{"compound": "Zr2Ta4C5Si", "space_group": "No. 6", "method": "rVV10", "electronic DOS in a window of about ±0.4 eV centered on the Fermi energy [states/eV per atom]": 0.313}
{"compound": "ZrNb2WN4", "space_group": "No. 156", "system": "substitutional Hf impurity at the Nb site (site 1 of 2), site fraction 1/8", "method": "r2SCAN+SOC", "electronic DOS in a window of about ±0.4 eV centered on the Fermi energy [states/eV per atom]": 0.305}
{"compound": "WMoC", "space_group": "No. 164", "system": "neutral Mo-on-W antisite defect, 24-site supercell", "method": "HISS", "electronic DOS in a window of about ±0.4 eV centered on the Fermi energy [states/eV per atom]": 0.387}
{"compound": "Mg3FeAl9Si5", "space_group": "No. 157", "method": "PBEsol", "electronic DOS in a window of about ±0.4 eV centered on the Fermi energy [states/eV per atom]": 0.258}
{"compound": "Hf2Cu2GeSiBiSb", "space_group": "No. 24", "method": "LDA+SOC", "electronic DOS in a window of about ±0.4 eV centered on the Fermi energy [states/eV per atom]": 0.266}
{"compound": "ordered W0.25Mo0.75", "space_group": "No. 223", "system": "neutral H interstitial, 32-site supercell", "method": "r2SCAN-L", "electronic DOS in a window of about ±0.4 eV centered on the Fermi energy [states/eV per atom]": 0.611}
{"compound": "BaSr2Ca4", "space_group": "No. 156", "system": "neutral Ba vacancy, 28-site supercell", "method": "r²SCAN", "electronic DOS in a window of about ±0.4 eV centered on the Fermi energy [states/eV per atom]": 1.286}
{"compound": "Zr4NbZn3", "space_group": "P4/mmm", "system": "V substituting for Nb, 1 in 4", "method": "r²SCAN", "electronic DOS in a window of about ±0.4 eV centered on the Fermi energy [states/eV per atom]": 0.767, "spin polarisation in the vicinity of the Fermi level [%]": -3.15, "total spin magnetic moment of the cell [μ_B]": 2.868, "maximum spin magnetic moment on a single atom [μ_B]": 2.382}
{"compound": "Mg3ZrPd4", "space_group": "No. 123", "system": "neutral Mg vacancy (14-fold site), 32-site supercell", "method": "PBEsol", "electronic DOS in a window of about ±0.4 eV centered on the Fermi energy [states/eV per atom]": 0.498}
{"compound": "Co3NiCu4", "space_group": "No. 38", "system": "neutral Cu vacancy (next to 4 Co, 6 Cu and 2 Ni), 32-site supercell", "method": "PBEsol", "electronic DOS in a window of about ±0.4 eV centered on the Fermi energy [states/eV per atom]": 0.932, "spin polarisation in the vicinity of the Fermi level [%]": -61.05, "total spin magnetic moment of the cell [μ_B]": 21.15, "maximum spin magnetic moment on a single atom [μ_B]": 1.634}
{"compound": "TiMoTe4", "space_group": "No. 164", "system": "substitutional I impurity at the Te site (site 1 of 4), site fraction 1/24", "method": "r2SCAN+rVV10", "electronic DOS in a window of about ±0.4 eV centered on the Fermi energy [states/eV per atom]": 0.332}
{"compound": "CuAl2-type Ta2Ni", "space_group": "No. 140", "method": "r²SCAN", "electronic DOS in a window of about ±0.4 eV centered on the Fermi energy [states/eV per atom]": 0.841}
{"compound": "Hf5Si3", "space_group": "No. 193", "method": "BEEF-vdW", "electronic DOS in a window of about ±0.4 eV centered on the Fermi energy [states/eV per atom]": 0.506}
{"compound": "Pt2NiAl3", "space_group": "No. 115", "system": "substitutional Hg impurity at the Al site (site 1 of 3), site fraction 1/12", "method": "HSE03", "electronic DOS in a window of about ±0.4 eV centered on the Fermi energy [states/eV per atom]": 0.378}
{"compound": "Ti3AuH3", "space_group": "No. 223", "method": "r2SCAN+SOC", "electronic DOS in a window of about ±0.4 eV centered on the Fermi energy [states/eV per atom]": 0.466}
{"compound": "Ti2Co3NiSiGe3", "space_group": "No. 1", "method": "r2SCAN+rVV10", "electronic DOS in a window of about ±0.4 eV centered on the Fermi energy [states/eV per atom]": 0.697, "enthalpy of mixing ΔH_mix from the C222 end members Ti2Co3NiSi4 and Ti2Co3NiGe4 [meV/atom]": 0.599}
{"compound": "NbMo3As6", "space_group": "Cm", "system": "neutral B interstitial, 30-atom cell", "method": "optB88-vdW", "electronic DOS in a window of about ±0.4 eV centered on the Fermi energy [states/eV per atom]": 0.435}
{"compound": "CaAu3Sn3", "space_group": "P21/m", "method": "HSE06", "electronic DOS in a window of about ±0.4 eV centered on the Fermi energy [states/eV per atom]": 0.339}
{"compound": "Zr5W", "space_group": "No. 2", "method": "SG4", "electronic DOS in a window of about ±0.4 eV centered on the Fermi energy [states/eV per atom]": 1.365}
{"compound": "ZnNi2Se4", "space_group": "I41/amd", "system": "Al substituting for Zn, 1 in 4", "method": "HSE06", "electronic DOS in a window of about ±0.4 eV centered on the Fermi energy [states/eV per atom]": 0.520}
{"compound": "LaRhNiAl2", "space_group": "Cmme", "system": "Cu substituting for Rh, 1 in 6", "method": "PBEsol", "electronic DOS in a window of about ±0.4 eV centered on the Fermi energy [states/eV per atom]": 0.685}
{"compound": "Nb2Pt3S8Se2", "space_group": "P-3m1", "method": "optB88-vdW", "electronic DOS in a window of about ±0.4 eV centered on the Fermi energy [states/eV per atom]": 0.358}
{"compound": "Cs2PbPdCl6", "space_group": "Fm-3m", "system": "neutral O interstitial, 40-atom cell", "method": "HISS", "remark": "doubtful: the cells may be in different spin or electronic states, so their differences needn't come from the stated change", "electronic DOS in a window of about ±0.4 eV centered on the Fermi energy [states/eV per atom]": 0.111}
{"compound": "BaCuZnAl", "space_group": "No. 160", "system": "neutral Zn-on-Cu antisite defect, 32-site supercell", "method": "r²SCAN", "electronic DOS in a window of about ±0.4 eV centered on the Fermi energy [states/eV per atom]": 0.530}
{"compound": "SnSi6C", "space_group": "No. 156", "system": "neutral Si vacancy (site 2 of 6), 32-site supercell", "method": "LDA", "electronic DOS in a window of about ±0.4 eV centered on the Fermi energy [states/eV per atom]": 0.211}
{"compound": "Zr7CN6", "space_group": "No. 12", "system": "neutral N vacancy (site 1 of 3), 42-site supercell", "method": "SOGGA", "electronic DOS in a window of about ±0.4 eV centered on the Fermi energy [states/eV per atom]": 0.322}
{"compound": "TiWRu3Co3", "space_group": "No. 99", "system": "neutral Co vacancy (next to 4 Co, 4 Ru and 4 W), 32-site supercell", "method": "PBEsol", "electronic DOS in a window of about ±0.4 eV centered on the Fermi energy [states/eV per atom]": 1.133}
{"compound": "GeSi15", "space_group": "R3", "method": "HISS+SOC", "remark": "doubtful", "electronic DOS in a window of about ±0.4 eV centered on the Fermi energy [states/eV per atom]": 0.023}
{"compound": "La2ScPd4Si3", "space_group": "P-4m2", "system": "neutral La vacancy, 30-atom cell", "method": "HISS", "electronic DOS in a window of about ±0.4 eV centered on the Fermi energy [states/eV per atom]": 0.427}
{"compound": "Y2AgGa9", "space_group": "No. 123", "system": "neutral Ga vacancy (site 3 of 4), 24-site supercell", "method": "PBEsol", "electronic DOS in a window of about ±0.4 eV centered on the Fermi energy [states/eV per atom]": 0.339}
{"compound": "MgLa2Pd3As4", "space_group": "No. 21", "system": "substitutional Cu impurity at the Pd site (4-fold site), site fraction 1/9", "method": "vdW-DF2", "remark": "doubtful: it relaxed to a cell whose proportions differ from the given one's by over 8%", "electronic DOS in a window of about ±0.4 eV centered on the Fermi energy [states/eV per atom]": 0.324}
{"compound": "Rh3NiZn4", "space_group": "No. 123", "method": "HSE03", "electronic DOS in a window of about ±0.4 eV centered on the Fermi energy [states/eV per atom]": 0.349}